Calculated properties

vdW-DF-cx predicts that neutral Va_{Ge} in Cd1 Ge1 O4 Zn1 (I212121) (28-atom cell) (remark: doubtful) has a calculated widest gap near the Fermi level of 1.015 eV.